Computed values

According to r2SCAN, rhombohedral Ag₂Cu₃Sc (R3m) (remark: doubtful: the cell and its end members may not have kept one structure) has an alloy formation enthalpy from the F4̄3m parent compounds ScCu₅ and ScAg₅ of -17.45 meV atom⁻¹.
According to r2SCAN, monoclinic ordered YGa₁.₅Sc₀.₅N₃ (C2) has a hole conductivity effective mass (directional harmonic mean) of 0.463 m₀.
According to HSE06, the neutral Cu interstitial in rhombohedral LaO₆Sc₃ (R3) (supercell size: 40 atoms) has a calculated largest energy gap near the Fermi level of 3.374 eV, a calculated HOMO-LUMO energy gap ΔEHL of 1.303 eV, a net μ_spin per cell of 1 Bohr magnetons and a maximum spin magnetic moment on a single atom of 0.276 Bohr magnetons.
According to PBEsol, HfNi2Te3 (C2/m) has a DOS near EF (about ±0.4 eV) of 0.774 states/eV per atom, a G_VRH of 27.62 GPa, a Young's modulus (Voigt–Reuss–Hill average) of 71.33 GPa, a ν_VRH of 0.291, a vL (polycrystal) of 3.326 km/s and a polycrystalline shear wave velocity of 1.806 km/s.
At the HISS level, hexagonal ordered Zr₂CTe₀.₅Se₀.₅ (P6̄m2) shows a DOS near EF (about ±0.4 eV) of 0.187 states/eV per atom.
At the HSE06 level, the (1 0 0) facet of tetragonal Ag₂RhZr (I4/mmm) (slab thickness = 3.8 Å) (remark: doubtful: it includes the strain energy of another functional's geometry) shows a surface formation energy of 1.55 J m⁻².
At the TM level, hexagonal Al₂NiPtTi₂ (P6̄m2) shows a DOS near EF (about ±0.4 eV) of 0.811 states/eV per atom.
According to SCAN, the (0 0 1) facet of monoclinic F₈MgY₂ (C2/m) (slab thickness = 12.9 Å) (remark: doubtful: it includes the strain energy of another functional's geometry) has a surface formation energy of 0.84 J m⁻².
According to PBEsol, neutral Sb on the Te site (site 2 of 3) in triclinic SbSc₅Te₅ (P1̄) (33-atom cell, μi = μi(pure element)) has a defect formation enthalpy ΔHf of 0.70 eV.
At the vdW-DF-cx level, a neutral vacancy on the Bi sublattice in monoclinic Au₃BiInSb (P2₁/m) (24-atom cell, μi = μi(pure element)) (remark: doubtful: it includes the strain energy of another functional's geometry) shows a defect formation enthalpy ΔHf of 0.68 eV.
According to r2SCAN, an O substitutional on N (site 2 of 4) in tetragonal CHfN₄Zr₄ (I4mm) (1 out of 20) has a DOS near EF (about ±0.4 eV) of 0.276 states/eV per atom.
According to r2SCAN+D3(BJ), a S substitutional on O in orthorhombic FHHgO (P2₁2₁2₁) (1 out of 8) has a lattice constant a of 4.942 angstrom, a b-axis lattice constant of 6.110 angstrom, a c-axis lattice parameter of 6.959 angstrom, an average nearest-neighbor distance at the doped site of 1.759 angstrom and a per-atom volume change ΔV/V0 of 4.552 %.